DFT results

Compound	Symmetry	System	Functional	Remark	Result	observed
α-chromium metal	-	(1 1 1) slab, film thickness 4.1 Å	r²SCAN+rVV10	-	workfunction 4.0 eV	Cr (Im-3m): work function = 4.58 eV (zero-temperature intercept of linear fit in T)
rock-salt zinc(II) oxide	No. 225	(0 0 1) slab, film thickness 4.3 Å	DFT-LDA	-	theoretical direct band gap 2.090 eV	bulk ZnO (P63mc): band gap = 3.3 eV (298 K)
alpha-tungsten disilicide	-	-	MS2	-	electronic density of states near the Fermi level (within about 0.4 eV) 0.130 states/eV per atom	-
Na<sub>4</sub>CaCS	No. 187	neutral V<sub>C</sub>, 28 atoms per supercell	GGA-PBEsol	doubtful	electronic density of states near the Fermi level (within about 0.4 eV) 0.244 states/eV per atom	-
ZrNbN<sub>2</sub>	No. 156	neutral Nb<sub>Zr</sub>, 36-atom supercell, referenced to the pure elements	GGA-PBEsol	-	defect formation enthalpy ΔH<sub>f</sub> 1.1 eV	-
hexagonal GST-225	-	Hf<sub>Sb</sub>, on 1 of 8 sublattice sites	rVV10	-	energy of substitution -1.1 eV	-
Hf<sub>3</sub>S<sub>4</sub>Se<sub>2</sub>	No. 12	sheet, 1-layer-thick film	PET-OMAD-S+D3(BJ) (machine-learned potential)	-	E<sub>f</sub> -1.4 eV per atom	-
Mo<sub>2</sub>S<sub>3</sub>Te	No. 156	Re<sub>Mo</sub> (next to 6 S), on 1 of 8 sublattice sites	PBE+D3(BJ)	-	energy of substitution 1.8 eV	-
Zr<sub>2</sub>Te<sub>3</sub>Se	-	sheet	PW91	-	workfunction 4.9 eV	-
Cu4OSe	P-43m	Br substituting for Se, 1 in 4	GGA-PBEsol	-	lattice constant a 4.683 Å; average distance from the impurity site to the 4 nearest atoms 2.264 Å; ΔV<sub>atom</sub>/V<sub>atom</sub> 1.131 %	-
Sr<sub>3</sub>Ca<sub>5</sub>In<sub>2</sub>Bi<sub>2</sub>	No. 42	-	SCAN	doubtful: it includes the strain energy of another functional's geometry	mixing energy relative to Ca<sub>4</sub>InBi and Sr<sub>4</sub>InBi in the P4mm structure -20.62 meV atom⁻¹	-
TiSn3S4Te3Se	Cm	-	r²SCAN	-	average nearest-neighbor distance around Te (CN = 4) 3.019 Å; average nearest-neighbor distance around Se (CN = 4) 2.895 Å	-